Simulation summary

Compound, Space group, System, Theory, Remark, Result
4H-SiC, #186, "Li_{C} defect, 4H, C(k) site, q = +1, off-center Li (vacancy-interstitial-like), no phonon-carrier scattering, orientational average", r²SCAN + T-matrix and Boltzmann transport, this method missed its lab check on dopants that give free carriers; the defect's scattering is probably a little low, defect concentration at which κ_latt(300 K) is 10% below its defect-free value 2e+18 cm⁻³; defect concentration at which κ_latt(300 K) is 50% below its defect-free value 3.3e+19 cm⁻³
rhombohedral GaInZnO₄, #160, "vacancy on the O sublattice, ordered cell, site: O (nearest neighbors 1 Ga, 3 Zn), charge state: +2, carrier scattering excluded, directional avg.", HSE06 (partly with r²SCAN force constants) + T-matrix and Boltzmann transport, "the same calculation in r2SCAN missed its lab check on dopants that give free carriers; the defect's scattering is probably a little low; the real, disordered material conducts heat much less well; a lower structure may have been missed; this charge state may not be the stable one", defect concentration at which κ_latt(300 K) is 50% below its defect-free value 5.5e+20 cm⁻³